According to DFT-r2SCAN, W (tungsten) [Im-3m] (tensile axis ∥ [221], all other σij = 0) has a transverse strain along [1-10] at 1% tensile strain of -0.3 %, a transverse strain along [1-10] at 2.5% tensile strain of -0.8 %, a transverse strain along [1-10] at 5% tensile strain of -1.5 %, a transverse strain along [1-10] at 7.5% tensile strain of -2.0 %, a transverse strain along [1-10] at 10% tensile strain of -2.5 % and a transverse strain along [1-10] at 12.5% tensile strain of -2.8 %.